Computed values

PBEsol run on Hf₆AlGaN in F4̄3m, using the Hf₆InGaN cell parameters finished: theoretical energy gap = 0.00 eV